Calculated properties

Calculations on SiTiY [P4/nmm, No. 129] with DFT (r2SCAN) yield an average net Bader charge per Y atom of 1.52 e, an average net Bader charge per Ti atom of 0.85 e and an average net Bader charge per Si atom of -2.37 e.

With r2SCAN shifted to the HSE06 gap, we obtain for CaSn(CO3)2 [R-3] an E_onset (direct absorption, α = 1/μm) of 4.85 eV, a theoretical absorption onset relative to the band gap of 0.03 eV, an E_onset (direct absorption, α = 10/μm) of 4.88 eV, an absorption coefficient at 589 nm from direct transitions of 0.00 per μm and an ideal solar cell efficiency for a 0.5 μm thick absorber with direct absorption only of 0.0 %.

Calculations on Cu2InLa2 [P4/mbm, No. 127] with DFT (r2SCAN) yield an ε1 at 633 nm of -1.1 and an optical dielectric constant (imaginary part, 633 nm) of 16.

Calculations on TaIrTe4 [Cm] with r2SCAN+rVV10 yield a worst-axis ρ0λ of 458 ×10⁻¹⁶ Ω m².

With hybrid DFT (HSE06), we obtain for BaMnO2Se [Cmcm, No. 63] a theoretical band gap of 1.30 eV.

Calculations on F9Mn2Rb3Zn [P-3m1, No. 164] with r2SCAN+U yield a ΔHf of -2.97 eV/atom.

With r2SCAN+rVV10, we obtain for CaK2NpSe4 [P2/m, No. 10] a magnetization of 0.15 T.

Calculations on Ga6NiY [P4/mmm, No. 123] with DFT (r2SCAN) yield a position of the reflectivity dip of 630 nm and a R_min at the reflectivity dip of 57 %.